Relaxed structures from a DFT study of interstitial Ni at the threading screw (c-type) dislocation in AlN (P63mc)

They can include metastable forms and reference structures, such as a clean host or a free molecule. Learned potentials proposed many of the starting structures, and made any amorphous part.

The defect in the dipole's cell (Al336N336Ni), relaxed in r2SCAN:
673
Lattice="17.0646 -18.8737 2.4891 20.2065 18.8737 -2.4891 0 0 9.9566" pbc="T T T"
N 26.647 11.688 -1.412
N 17.378 11.678 -1.316
N 15.836 14.345 -1.281
N 20.464 11.692 -1.194
N 23.557 11.696 -1.228
N 18.915 14.404 -1.071
Al 14.233 9.892 -1.023
N 22.012 14.404 -1.03
Al 26.671 9.886 -0.872
Al 15.804 7.224 -0.827
Al 25.114 7.196 -0.756
Al 17.355 9.884 -0.761
Al 15.796 12.547 -0.808
N 20.452 17.106 -0.763
Al 18.904 7.189 -0.652
Al 23.563 9.89 -0.689
Al 25.122 12.581 -0.667
Al 17.35 4.505 -0.566
Al 22.012 7.187 -0.629
Al 20.458 9.885 -0.65
Al 18.905 12.581 -0.605
Al 22.013 12.583 -0.561
Al 20.457 4.494 -0.483
Al 23.573 4.487 -0.546
Al 17.344 15.264 -0.469
Al 20.459 15.274 -0.361
N 34.345 1.803 -0.197
N 4.911 4.507 -0.1
Al 1.798 0.885 0.114
Al 4.898 0.886 0.104
N 7.98 4.618 0.098
Al 14.115 -0.918 0.192
Al 26.513 -0.945 0.204
Al 35.951 0.878 0.178
N 31.106 1.776 0.239
N 9.335 2.079 0.176
Al 7.942 0.932 0.256
N 32.834 4.506 0.256
Al 32.783 0.873 0.362
N 9.6 7.212 0.397
Al 15.766 -3.577 0.488
Al 25.066 -3.606 0.478
Al 6.455 3.599 0.487
N 11.16 9.903 0.536
N 11.068 -4.497 0.604
N 11.16 4.509 0.585
N 29.783 -4.515 0.659
Al 29.588 -1.471 0.654
Al 11.066 1.506 0.672
N 29.719 4.526 0.688
Al 12.666 -3.522 0.824
Al 7.981 6.354 0.806
N 12.712 7.211 0.756
Al 26.592 -6.36 0.869
Al 28.059 -3.814 0.876
Al 9.45 3.777 0.883
N 28.189 7.204 0.879
N 14.261 9.91 0.88
N 12.875 1.966 1.034
Al 31.307 3.568 0.965
N 26.635 9.884 1.028
N 7.981 -4.481 1.063
N 31.389 -1.904 1.145
N 28.149 1.839 1.132
N 26.602 4.521 1.097
N 14.284 4.559 1.09
N 15.819 7.216 1.074
N 25.078 7.2 1.141
N 17.366 9.901 1.138
N 15.817 12.606 1.087
Al 11.134 -6.279 1.184
N 9.564 -1.731 1.231
Al 11.12 6.31 1.163
N 18.905 7.183 1.248
N 23.543 9.9 1.211
N 25.095 12.6 1.235
Al 9.575 -8.984 1.325
Al 29.741 -6.293 1.27
N 17.348 4.476 1.334
Al 29.781 6.303 1.291
N 21.997 7.184 1.272
Al 12.676 9.006 1.314
N 20.455 9.893 1.251
N 18.915 12.604 1.293
N 22.003 12.603 1.338
N 4.906 -4.472 1.358
N 20.446 4.472 1.419
N 23.543 4.475 1.357
N 17.375 15.308 1.423
Al 9.568 -3.613 1.518
N 6.432 -1.771 1.538
N 25.088 1.769 1.526
Al 28.191 3.66 1.529
Al 28.223 8.99 1.469
Al 14.225 11.702 1.478
N 20.462 15.303 1.536
Al 8.02 -6.295 1.557
N 15.771 1.751 1.569
N 21.99 1.768 1.65
Al 12.706 3.687 1.554
Al 14.238 6.349 1.57
Al 26.656 6.315 1.628
Al 15.789 9.011 1.622
Al 31.32 -3.635 1.652
N 3.353 -1.768 1.687
N 34.389 -1.755 1.69
N 18.881 1.769 1.652
Al 25.106 8.989 1.717
Al 26.656 11.656 1.671
Al 29.602 0.994 1.785
Al 17.337 6.298 1.807
Al 23.557 6.29 1.846
Al 18.898 8.987 1.801
Al 22.005 8.986 1.833
Al 17.347 11.687 1.76
Al 15.783 14.387 1.769
Al 6.473 -3.606 1.926
Al 15.775 3.609 1.906
Al 25.112 3.602 1.925
Al 20.449 6.29 1.902
Al 20.454 11.682 1.882
Al 23.56 11.684 1.85
N 17.295 -0.928 1.977
N 20.405 -0.925 1.955
N 23.479 -0.936 1.964
N 1.795 0.925 2.015
N 4.901 0.933 2.009
Al 18.902 14.375 2.007
Al 22.011 14.376 2.047
Al 3.363 -3.599 2.092
N 14.091 -0.973 2.112
N 26.442 -0.943 2.05
N 7.948 0.947 2.122
N 35.946 0.928 2.073
Al 18.887 3.601 2.06
Al 22 3.597 2.065
N 18.865 -3.613 2.244
Al 7.884 -0.88 2.232
Al 10.67 -0.706 2.208
N 29.256 -0.719 2.244
Al 14.139 0.95 2.18
Al 26.613 0.885 2.162
N 18.863 -14.379 2.35
N 21.974 -3.619 2.251
Al 32.756 -0.969 2.342
Al 17.318 0.912 2.322
Al 20.434 0.909 2.343
Al 23.545 0.904 2.309
N 32.769 0.949 2.267
Al 20.462 17.068 2.309
N 20.424 -6.3 2.427
N 15.75 -3.616 2.383
N 25.082 -3.633 2.385
Al 1.802 -0.909 2.401
Al 4.896 -0.908 2.351
Al 35.955 -0.913 2.417
N 10.979 1.011 2.438
N 6.473 3.625 2.393
N 15.739 -14.38 2.457
N 17.312 -11.691 2.528
N 20.423 -11.682 2.49
N 18.87 -8.993 2.52
N 21.977 -8.983 2.546
N 17.316 -6.3 2.487
N 23.538 -6.312 2.514
N 23.521 -11.647 2.604
N 15.766 -9.001 2.639
Al 18.859 -1.781 2.647
Al 21.949 -1.786 2.65
N 14.201 -11.677 2.712
N 25.098 -8.997 2.725
N 14.209 -6.335 2.692
N 12.637 -3.676 2.729
N 28.169 -3.701 2.722
Al 15.738 -1.765 2.719
Al 24.988 -1.793 2.747
Al 3.351 1.782 2.693
N 9.554 3.704 2.743
N 8.026 6.332 2.706
N 26.643 -6.329 2.769
Al 27.966 -1.849 2.841
Al 6.435 1.789 2.784
Al 34.398 1.757 2.849
Al 17.315 -15.297 2.904
Al 20.42 -15.295 2.87
N 12.646 -8.987 2.895
Al 20.42 -4.482 2.895
N 31.306 3.692 2.855
Al 18.874 -12.599 3.045
N 11.085 -11.67 3.013
Al 17.324 -4.479 2.958
Al 23.518 -4.493 2.968
Al 4.907 4.487 2.976
Al 14.209 -15.301 3.093
Al 21.969 -12.587 3.084
Al 20.424 -9.889 3.108
Al 18.877 -7.186 3.065
Al 21.97 -7.181 3.085
N 11.087 -6.297 3.085
Al 9.493 1.859 3.05
N 11.161 6.286 3.063
Al 15.772 -12.599 3.157
Al 17.331 -9.9 3.151
Al 23.513 -9.87 3.218
N 9.538 -8.983 3.224
Al 15.789 -7.204 3.195
N 29.788 -6.245 3.173
Al 14.242 -4.534 3.174
Al 26.599 -4.519 3.241
Al 7.977 4.529 3.229
N 29.743 6.312 3.192
N 12.713 8.982 3.213
Al 14.231 -9.889 3.337
Al 25.066 -7.199 3.261
Al 12.725 -1.954 3.314
Al 32.902 4.542 3.305
Al 12.673 -12.581 3.408
N 9.426 -3.719 3.387
Al 31.427 1.961 3.439
N 28.105 3.726 3.417
N 28.195 8.997 3.369
N 14.27 11.687 3.375
Al 26.637 -9.869 3.466
Al 12.681 -7.197 3.483
N 7.96 -6.324 3.458
N 12.673 3.531 3.451
N 14.253 6.279 3.465
N 26.616 6.332 3.529
Al 9.568 7.2 3.468
N 15.812 8.983 3.52
Al 11.126 -9.887 3.634
Al 28.193 -7.171 3.57
N 31.35 -3.475 3.569
N 29.688 1.363 3.636
N 25.086 8.997 3.617
Al 11.127 9.9 3.614
N 26.639 11.675 3.572
Al 11.103 -4.509 3.67
Al 11.077 4.505 3.683
N 17.352 6.272 3.706
N 23.541 6.276 3.749
N 18.912 8.975 3.7
N 22.003 8.982 3.735
N 17.379 11.677 3.656
N 15.859 14.373 3.656
Al 9.57 -7.203 3.843
Al 29.723 -4.44 3.753
N 6.432 -3.572 3.836
N 10.963 -1.365 3.802
N 15.79 3.566 3.797
N 25.085 3.573 3.835
Al 29.765 4.521 3.762
N 20.45 6.272 3.802
Al 12.666 7.198 3.844
N 20.465 11.689 3.784
N 23.555 11.7 3.75
N 18.928 14.393 3.908
N 22.02 14.404 3.948
N 3.345 -3.57 3.992
N 26.594 0.861 4.033
N 18.89 3.574 3.958
N 21.99 3.57 3.965
Al 28.219 7.208 3.95
Al 14.229 9.893 3.957
N 7.904 -0.862 4.079
N 14.13 0.87 4.094
Al 14.203 4.493 4.144
Al 15.78 7.195 4.15
Al 26.664 9.88 4.111
Al 7.971 -4.59 4.18
Al 9.289 -2.05 4.21
N 4.884 -0.874 4.25
N 17.313 0.879 4.215
N 20.432 0.879 4.243
N 23.534 0.871 4.211
Al 28.008 2.03 4.174
Al 26.624 4.58 4.209
Al 25.096 7.216 4.225
Al 17.347 9.878 4.214
Al 15.804 12.563 4.15
N 20.487 17.105 4.211
N 1.803 -0.876 4.299
N 32.872 -0.854 4.263
N 35.981 -0.87 4.309
Ni 29.441 -0.428 4.284
Al 12.467 1.772 4.252
Al 18.892 7.185 4.324
Al 22.001 7.189 4.35
Al 20.453 9.883 4.328
Al 23.556 9.896 4.29
Al 25.122 12.584 4.312
Al 4.907 -4.501 4.436
Al 17.32 4.495 4.409
Al 23.551 4.495 4.435
Al 18.907 12.573 4.374
Al 22.013 12.584 4.418
N 18.89 -1.811 4.546
Al 20.442 4.493 4.495
Al 17.368 15.258 4.505
N 15.805 -1.822 4.614
N 21.998 -1.814 4.551
Al 31.313 -1.776 4.602
N 3.377 1.81 4.593
Al 15.713 1.806 4.59
Al 25.102 1.797 4.629
Al 20.47 15.273 4.613
N 28.256 -1.887 4.742
Al 6.436 -1.805 4.676
N 25.121 -1.819 4.65
Al 34.419 -1.808 4.725
N 6.516 1.811 4.685
Al 18.87 1.807 4.721
Al 21.993 1.803 4.726
N 34.434 1.824 4.749
N 17.311 -15.265 4.803
N 20.425 -15.262 4.771
N 20.438 -4.502 4.796
Al 3.354 -1.807 4.772
N 18.875 -12.581 4.946
N 17.33 -4.507 4.857
N 23.56 -4.508 4.87
N 9.697 1.861 4.907
N 4.936 4.498 4.878
N 14.195 -15.266 4.987
N 21.985 -12.57 4.986
N 20.434 -9.886 5.009
N 18.882 -7.197 4.966
N 21.993 -7.19 4.986
Al 17.349 -0.88 5.05
Al 20.442 -0.883 5.035
N 15.76 -12.579 5.056
N 17.327 -9.899 5.051
N 23.543 -9.873 5.117
N 15.787 -7.227 5.094
N 14.267 -4.612 5.07
N 26.695 -4.507 5.134
N 12.915 -2.071 5.146
Al 23.548 -0.88 5.059
Al 26.717 -0.914 5.117
Al 1.82 0.885 5.093
Al 4.935 0.883 5.092
N 8.056 4.518 5.119
Al 17.309 -17.094 5.212
N 14.212 -9.878 5.236
N 25.111 -7.199 5.158
Al 14.309 -0.923 5.219
Al 8.128 0.926 5.186
Al 35.993 0.883 5.154
N 32.897 4.597 5.205
N 12.657 -12.538 5.3
Al 18.889 -3.578 5.323
Al 21.991 -3.582 5.327
N 31.51 2.042 5.282
Al 18.873 -14.396 5.428
N 26.673 -9.881 5.365
N 12.651 -7.202 5.385
Al 15.793 -3.593 5.449
Al 32.939 0.919 5.377
N 9.611 7.196 5.366
Al 15.772 -14.398 5.535
N 11.095 -9.881 5.534
N 28.244 -7.189 5.467
Al 20.433 -6.278 5.506
Al 25.096 -3.586 5.471
Al 6.478 3.582 5.481
N 11.158 9.884 5.513
Al 17.332 -11.698 5.606
Al 20.425 -11.688 5.568
Al 18.882 -8.987 5.597
Al 21.976 -8.977 5.627
Al 17.34 -6.285 5.562
Al 23.535 -6.282 5.598
N 11.091 -4.499 5.569
N 11.18 4.505 5.576
Al 23.514 -11.668 5.691
Al 15.797 -9.001 5.719
N 9.541 -7.195 5.744
N 29.833 -4.468 5.654
Al 11.188 -1.492 5.65
N 29.747 4.521 5.669
N 12.708 7.194 5.741
Al 14.239 -11.672 5.787
Al 25.082 -8.984 5.802
Al 14.27 -6.344 5.786
Al 26.643 -6.288 5.835
Al 28.204 -3.522 5.82
Al 29.801 1.385 5.792
Al 9.581 3.533 5.804
Al 8.019 6.297 5.777
Al 12.802 -3.767 5.858
N 28.19 7.215 5.851
N 14.264 9.885 5.856
Al 12.682 -8.99 5.973
N 9.378 -1.955 6.021
N 28.028 1.973 6.005
Al 31.424 3.733 6.002
N 14.271 4.49 6.027
N 15.814 7.19 6.046
N 26.646 9.906 6.01
Al 11.129 -11.671 6.097
Al 11.133 -6.297 6.149
N 7.97 -4.546 6.084
N 26.611 4.557 6.11
N 25.08 7.215 6.124
N 17.375 9.873 6.113
N 15.853 12.538 6.05
Al 29.742 -6.265 6.246
N 12.688 1.743 6.192
Al 11.117 6.288 6.153
N 18.909 7.176 6.225
N 20.46 9.89 6.229
N 23.547 9.907 6.19
N 25.107 12.611 6.211
Al 9.577 -8.987 6.301
N 4.907 -4.467 6.336
N 17.349 4.477 6.312
N 23.55 4.47 6.335
Al 29.782 6.316 6.258
N 22.001 7.183 6.251
Al 12.676 8.99 6.291
N 18.924 12.591 6.275
N 22.011 12.604 6.317
N 20.452 4.47 6.397
Al 28.23 9.002 6.448
Al 14.239 11.672 6.445
N 17.387 15.288 6.411
Al 9.548 -3.674 6.542
N 31.49 -1.786 6.485
N 25.121 1.738 6.533
N 15.819 1.778 6.494
Al 12.684 3.623 6.483
Al 14.233 6.303 6.524
N 20.475 15.302 6.512
Al 8.014 -6.336 6.56
N 34.5 -1.777 6.626
N 6.484 -1.742 6.572
N 18.9 1.771 6.623
N 22.008 1.763 6.63
Al 28.195 3.688 6.565
Al 26.658 6.341 6.623
Al 15.79 8.989 6.594
Al 26.68 11.69 6.649
Al 31.354 -3.652 6.652
N 3.376 -1.764 6.673
Al 25.112 9.005 6.698
Al 17.367 11.65 6.74
Al 17.34 6.295 6.784
Al 23.562 6.29 6.825
Al 18.906 8.976 6.779
Al 22.012 8.986 6.812
Al 23.571 11.691 6.828
Al 15.85 14.274 6.776
Al 6.48 -3.6 6.905
N 20.447 -0.925 6.934
Al 15.782 3.612 6.883
Al 25.124 3.594 6.901
Al 20.454 6.287 6.88
Al 20.465 11.678 6.862
N 26.788 -1.012 7.041
N 17.346 -0.928 6.955
N 23.567 -0.936 6.951
N 1.819 0.926 6.994
N 4.944 0.934 6.988
Al 18.894 3.601 7.034
Al 22.008 3.594 7.045
Al 18.921 14.366 6.985
Al 22.025 14.378 7.025
N 17.324 -17.062 7.112
Al 3.37 -3.597 7.075
N 14.304 -0.936 7.083
Al 26.734 0.914 7.132
N 35.978 0.928 7.059
N 8.152 0.981 7.107
N 18.884 -3.612 7.224
N 21.996 -3.619 7.225
Al 8.117 -0.941 7.176
Al 30.203 -0.648 7.162
Al 11.573 0.731 7.173
Al 14.365 0.891 7.192
N 18.879 -14.377 7.328
Al 4.938 -0.906 7.333
Al 17.357 0.913 7.296
Al 20.453 0.909 7.322
Al 23.569 0.905 7.3
N 32.898 0.926 7.25
Al 20.482 17.064 7.295
N 15.764 -14.367 7.435
N 20.434 -6.301 7.405
N 15.775 -3.618 7.354
N 25.113 -3.637 7.362
N 11.28 -0.986 7.406
Al 1.829 -0.908 7.382
Al 33.034 -0.912 7.353
Al 36.016 -0.914 7.401
N 6.493 3.62 7.377
N 17.323 -11.686 7.506
N 20.434 -11.686 7.469
N 18.878 -8.993 7.498
N 21.987 -8.991 7.526
N 17.327 -6.302 7.463
N 23.548 -6.309 7.496
N 23.545 -11.679 7.587
N 15.775 -8.991 7.619
Al 18.893 -1.782 7.628
Al 21.997 -1.787 7.624
N 14.222 -11.648 7.687
N 25.103 -9.007 7.699
N 14.226 -6.321 7.686
N 26.659 -6.348 7.723
N 12.696 -3.69 7.717
N 28.23 -3.695 7.724
Al 15.813 -1.782 7.74
Al 25.123 -1.785 7.68
N 29.806 1.078 7.671
Al 3.376 1.783 7.667
Al 6.506 1.771 7.719
N 9.609 3.685 7.709
N 8.037 6.339 7.669
Al 20.436 -15.295 7.848
Al 17.331 -15.294 7.882
N 12.651 -8.976 7.873
Al 17.34 -4.483 7.933
Al 20.436 -4.481 7.873
Al 34.433 1.779 7.856
N 31.336 3.666 7.889
Al 18.882 -12.598 8.024
N 11.096 -11.655 7.999
Al 18.885 -7.187 8.044
Al 23.536 -4.485 7.951
Al 12.757 -1.844 8.017
Al 4.917 4.478 7.957
Al 14.233 -15.279 8.053
Al 15.783 -12.588 8.133
Al 21.981 -12.596 8.066
Al 17.337 -9.896 8.131
Al 20.43 -9.892 8.086
Al 21.979 -7.185 8.063
N 11.092 -6.271 8.05
N 29.784 -6.305 8.147
N 11.165 6.304 8.055
Al 23.524 -9.889 8.193
N 9.542 -8.963 8.203
Al 15.801 -7.198 8.182
Al 25.075 -7.206 8.229
Al 14.272 -4.517 8.201
Al 26.621 -4.543 8.177
Al 8.004 4.54 8.158
N 29.743 6.298 8.158
N 12.715 8.989 8.191
Al 14.24 -9.871 8.318
Al 28.147 -1.968 8.291
Al 31.329 1.837 8.252
Al 9.52 1.963 8.298
Al 32.918 4.518 8.322
N 28.198 8.99 8.347
N 14.27 11.678 8.348
Al 12.705 -12.534 8.392
Al 26.636 -9.888 8.442
N 9.579 -3.516 8.44
N 12.825 3.729 8.353
N 14.293 6.333 8.425
Al 12.685 -7.185 8.456
N 8 -6.266 8.455
N 31.448 -3.754 8.504
N 28.201 3.57 8.458
N 26.645 6.291 8.518
Al 9.568 7.2 8.451
N 15.823 8.999 8.496
Al 11.129 -9.872 8.615
Al 28.187 -7.196 8.551
Al 11.147 4.516 8.642
N 25.097 8.988 8.595
Al 11.124 9.888 8.593
Al 11.176 -4.49 8.667
Al 29.769 -4.526 8.728
N 17.365 6.281 8.687
N 23.552 6.269 8.724
N 18.917 8.977 8.68
N 22.008 8.981 8.712
Al 9.587 -7.182 8.834
N 6.463 -3.557 8.796
N 29.883 -1.367 8.772
N 11.283 1.381 8.774
N 15.821 3.58 8.793
N 25.102 3.556 8.796
Al 29.795 4.515 8.754
N 20.459 6.272 8.781
Al 12.682 7.21 8.811
N 18.91 3.574 8.935
N 22.005 3.57 8.943
Al 28.228 7.198 8.937
N 3.364 -3.569 8.973
N 26.716 0.829 9.041
N 14.343 0.873 9.039
Al 8.052 -4.481 9.137
N 8.124 -0.86 9.092
Al 28.372 1.776 9.146
Al 14.283 4.598 9.143
N 4.939 -0.872 9.226
N 32.973 -0.883 9.203
N 17.366 0.879 9.196
N 20.454 0.879 9.221
N 23.565 0.871 9.194
Al 12.961 2.06 9.178
Al 26.674 4.501 9.168
Al 31.548 -2.042 9.262
Al 9.79 -1.761 9.251
N 1.822 -0.878 9.28
N 36 -0.881 9.301
Al 4.937 -4.489 9.412
N 18.857 -1.81 9.528
N 21.959 -1.82 9.519
Al 6.542 -1.798 9.591
N 15.724 -1.807 9.642
N 25.027 -1.849 9.565
N 3.348 1.811 9.567
N 6.439 1.828 9.615
Al 15.817 1.812 9.629
Al 25.168 1.792 9.58
N 20.436 -15.262 9.747
Al 3.389 -1.804 9.743
Al 18.904 1.809 9.708
Al 22.016 1.803 9.705
N 17.321 -15.262 9.782
N 17.302 -4.5 9.836
N 20.419 -4.503 9.773
N 23.528 -4.519 9.85
Al 34.454 -1.823 9.751
N 18.875 -12.579 9.924
N 18.868 -7.194 9.945
N 12.541 -1.852 9.875
N 14.209 -15.26 9.957
N 15.762 -12.575 10.034
N 21.987 -12.578 9.965
N 17.319 -9.89 10.031
N 20.428 -9.887 9.987
N 21.978 -7.196 9.962
Al 17.307 -0.878 10.039
Al 20.417 -0.885 10.011
Al 23.501 -0.892 10.018
N 23.533 -9.886 10.09
N 15.761 -7.198 10.079
N 25.079 -7.241 10.129
N 26.585 -4.646 10.069
N 14.186 -4.512 10.092
N 27.894 -2.126 10.111
Al 17.329 -17.091 10.193
N 14.206 -9.876 10.217
N 12.661 -12.555 10.292
N 26.667 -9.887 10.345
Al 18.869 -3.578 10.301
Al 21.97 -3.584 10.306
Al 18.88 -14.395 10.406
N 12.636 -7.193 10.354
Al 15.779 -14.392 10.51
Al 20.426 -11.69 10.546
N 11.093 -9.881 10.513
N 28.225 -7.207 10.457
Al 17.327 -6.278 10.545
Al 20.423 -6.279 10.483
Al 17.331 -11.693 10.584
Al 18.877 -8.985 10.576
Al 21.97 -8.981 10.603
Al 23.521 -6.293 10.569
Al 23.516 -11.675 10.661
Al 15.785 -8.986 10.698
N 9.543 -7.187 10.731
Al 14.239 -11.673 10.772
Al 25.067 -9.007 10.78
Al 14.228 -6.291 10.758
Al 12.678 -8.981 10.952
Al 11.128 -11.676 11.072
N 17.293 -17.066 12.094
